At the r2SCAN meta-GGA level, the Zr4CN (1 1 0) surface (space group I41md) (d_slab = 10.8 Å) shows an electronic DOS in a window of about ±0.2 eV centered on the Fermi energy of 0.608 states/eV per atom.